Simulation summary

| Formula | Symmetry | System | Theory | Remark | Result | lab value |
|---|---|---|---|---|---|---|
| PtTe | R3̄m, No. 166 | neutral Pt vacancy (V_Pt), 28-atom supercell, Pt-rich conditions | PET-OMAD-S (machine-learned potential) | doubtful: it includes the strain energy of another functional's geometry | formation energy 1.93 eV | - |
| CsNC | Amm2, No. 38 | neutral C interstitial (Cᵢ), cell size N_atoms = 36 | GGA-PBEsol | - | largest shift of a host atom 1.026 Å | - |
| tetragonal AgGaS₂ | - | neutral Ag vacancy (V_Ag), 32-atom simulation cell, with respect to the elemental phases | DFT-LDA | doubtful: it includes the strain energy of another functional's geometry | formation energy 1.26 eV | - |
| InGaSe₂ | P3m1, No. 156 | Sn-for-Ga substitution (Sn_Ga) (site 2 of 4), 25% Sn substitution | r²SCAN+D3(BJ) | - | mean distance from the doped site to its 4 nearest neighbours 2.813 Å; change in volume per atom 1.224 % | - |
| K₂MoCl₆ | Fm3̄m, No. 225 | (111) face, d_slab = 11.2 Å | revPBE | - | density of states within about 0.2 eV of the Fermi level 0.625 states/eV per atom; spin polarisation near the Fermi level 100 %; largest spin moment on one atom 1.683 μB | - |
| K5NaSb2 | P3m1 | - | DFT-LDA | - | formation energy -0.44 eV/atom | - |
| Ta₃NbC₄ | Cmmm, No. 65 | neutral Nb vacancy (V_Nb), 32-atom simulation cell, with respect to the elemental phases | PET-OMAD-S (machine-learned potential) | - | formation energy 4.22 eV | - |
| brucite MgH₂O₂ | P3̄m1, No. 164 | two-dimensional (2D) nanosheet, 3-layer slab | optB86b-vdW | - | electron effective mass 0.88 m_e | - |
| 3R-CaSi₂ | R3̄m, No. 166 | (101̄1) face, d_slab = 9.7 Å | r²SCAN | - | work function 4.00 eV | - |
| WSSe | P3̄m1, No. 164 | - | DFT-LDA | - | hole mass (harmonic mean over directions) 0.763 m_e | - |
| BaZrAl₄SiGe₃ | Pm, No. 6 | - | MACE-MPA-0 (machine-learned potential) | - | shear modulus (Hill average) 28.39 GPa; Young's modulus (Hill average) 74.48 GPa; highest zone-centre vibration of the computed cell 366.3 cm⁻¹; energy of mixing from BaZrAl4Ge4 and BaZrAl4Si4 in the P2/m structure 5.761 meV/atom; Poisson's ratio (Hill average) 0.312; longitudinal speed of sound in a polycrystal 4.825 km/s | - |
| C49 ZrSi₂ | - | (001) face, d_slab = 3.7 Å | r²SCAN | - | work function 4.23 eV | ZrSi2 (Cmcm): work function 3.95 eV |